{"compound": "monoclinic Na2LiTaSSe3", "space_group": "Cm", "method": "PBEsol", "polycrystalline transverse sound velocity [km/s]": 1.163, "elastic-constant Debye temperature T_D [K]": 115.0}
{"compound": "orthorhombic ordered BaSn0.5Ge0.5", "space_group": "Amm2", "method": "HSEsol", "polycrystalline transverse sound velocity [km/s]": 1.929, "elastic-constant Debye temperature T_D [K]": 194.5}
{"compound": "monoclinic HfZr3N4Se2", "space_group": "Cm", "method": "PET-OMat-S (machine-learned potential)", "polycrystalline transverse sound velocity [km/s]": 3.363, "elastic-constant Debye temperature T_D [K]": 447.4}
{"compound": "triclinic Hg6S2Te3Se", "space_group": "P1", "method": "Stillinger-Weber (force field)", "polycrystalline transverse sound velocity [km/s]": 1.449, "elastic-constant Debye temperature T_D [K]": 156.7}
{"compound": "triclinic Hg2Zn3CdSe6", "space_group": "P1", "method": "PBEsol", "polycrystalline transverse sound velocity [km/s]": 1.778, "elastic-constant Debye temperature T_D [K]": 202.6}
{"compound": "rhombohedral Sr3Be3SbAs2H3", "space_group": "R3", "method": "PET-OMAD-S (machine-learned potential)", "polycrystalline transverse sound velocity [km/s]": 3.024, "elastic-constant Debye temperature T_D [K]": 388.9}
{"compound": "orthorhombic BaSrInGaAl2", "space_group": "Imm2", "method": "PET-OMat-S (machine-learned potential)", "polycrystalline transverse sound velocity [km/s]": 2.017, "elastic-constant Debye temperature T_D [K]": 217.1}
{"compound": "Mg2Zn2Se3Te", "space_group": "Pm", "method": "PBEsol", "polycrystalline transverse sound velocity [km/s]": 2.031, "elastic-constant Debye temperature T_D [K]": 230.2}
{"compound": "rhombohedral Fe2NiTe3", "space_group": "R-3c", "method": "PBEsol", "polycrystalline transverse sound velocity [km/s]": 2.640, "elastic-constant Debye temperature T_D [K]": 342.2}
{"compound": "Ag2SiSe3", "space_group": "P21/c", "method": "PBEsol", "polycrystalline transverse sound velocity [km/s]": 1.585, "elastic-constant Debye temperature T_D [K]": 185.4}
{"compound": "orthorhombic Al5N4P", "space_group": "Imm2", "method": "PBEsol", "polycrystalline transverse sound velocity [km/s]": 5.229, "elastic-constant Debye temperature T_D [K]": 758.9}
{"compound": "orthorhombic ordered Sn0.2Si0.8C", "space_group": "Imm2", "method": "PET-MAD-S 1.6 (machine-learned potential)", "polycrystalline transverse sound velocity [km/s]": 6.062, "elastic-constant Debye temperature T_D [K]": 884.2}
{"compound": "NaMg2InSe3S", "space_group": "Cm", "method": "PBEsol", "polycrystalline transverse sound velocity [km/s]": 1.787, "elastic-constant Debye temperature T_D [K]": 199.9}
{"compound": "orthorhombic Mg2Zn2STe3", "space_group": "Pmm2", "method": "SevenNet-0 (machine-learned potential)", "polycrystalline transverse sound velocity [km/s]": 1.855, "elastic-constant Debye temperature T_D [K]": 201.9}
{"compound": "monoclinic Fe4Ga4SiGe", "space_group": "C2/m", "method": "SevenNet-0 (machine-learned potential)", "remark": "not the ground state", "polycrystalline transverse sound velocity [km/s]": 1.904, "elastic-constant Debye temperature T_D [K]": 266.3}
{"compound": "wurtz-stannite Ag2CdSiS4", "method": "PBEsol", "polycrystalline transverse sound velocity [km/s]": 1.961, "elastic-constant Debye temperature T_D [K]": 236.8}
{"compound": "monoclinic RbKTl2BrCl3", "space_group": "Pm", "method": "PET-MAD-S 1.6 (machine-learned potential)", "polycrystalline transverse sound velocity [km/s]": 1.325, "elastic-constant Debye temperature T_D [K]": 135.4}
{"compound": "Ag2Al2Se3S", "space_group": "C2", "method": "PET-OMAD-S (machine-learned potential)", "polycrystalline transverse sound velocity [km/s]": 1.798, "elastic-constant Debye temperature T_D [K]": 210.7}
{"compound": "orthorhombic LaCo2PtAl2", "space_group": "Cccm", "method": "HSE06", "polycrystalline transverse sound velocity [km/s]": 3.030, "elastic-constant Debye temperature T_D [K]": 396.7}
{"compound": "Sr4CaCdO6", "space_group": "C2/m", "method": "SevenNet-0 (machine-learned potential)", "polycrystalline transverse sound velocity [km/s]": 2.971, "elastic-constant Debye temperature T_D [K]": 388.8}
{"compound": "monoclinic MgGaTlSe2Te2", "space_group": "C2", "method": "PBEsol", "polycrystalline transverse sound velocity [km/s]": 1.595, "elastic-constant Debye temperature T_D [K]": 170.8}
{"compound": "triclinic TaTiMo10", "space_group": "P-1", "method": "EAM (force field)", "polycrystalline transverse sound velocity [km/s]": 3.267, "elastic-constant Debye temperature T_D [K]": 431.7}
{"compound": "rhombohedral CoPtH6", "space_group": "R-3", "method": "HSE06", "polycrystalline transverse sound velocity [km/s]": 2.112, "elastic-constant Debye temperature T_D [K]": 359.9}
{"compound": "tetragonal B5N4P", "space_group": "I-4", "method": "r2SCAN", "polycrystalline transverse sound velocity [km/s]": 9.497, "elastic-constant Debye temperature T_D [K]": 1621}